Computed values

near-interfacial (V_O + F) defect in the a-Al2O3/bixbyite In2O3(001) heterostructure, within non-crystalline Al2O3, 1.9 Å from interface no. 1; HSE06 (remark: one site in one model; includes a wider rearrangement of the stack; a lower structure may be missing; not checked against measurements); energy released on capturing an isolated fluorine atom from vacuum (EF − EV = 0 in bixbyite In2O3) 1.97 eV; binding energy relative to an isolated F atom with the Fermi level at midgap of bixbyite In2O3 (positive = bound) 3.27 eV; binding energy relative to an isolated F atom with the Fermi level at the conduction band minimum of bixbyite In2O3 (positive = bound) 4.57 eV
N_O with added F near the a-Al2O3/a-InGaZnO4 interface, within non-crystalline InGaZnO4, 0.2 Å from interface no. 1; HISS (remark: one site in one model; includes a wider rearrangement of the stack; its depth differs with its charge; not checked against measurements); binding energy Eb referenced to an isolated F atom, positive for a bound state, with the defect charge unchanged at +4 5.35 eV; binding energy Eb referenced to an isolated F atom, positive for a bound state, with the defect charge unchanged at +3 4.30 eV; F binding energy with EF at the valence band edge of a-InGaZnO4 (free-atom reference, positive = bound) 5.35 eV; energy gain on capture of a free F atom (positive if bound), Fermi level at the centre of the a-InGaZnO4 gap 5.35 eV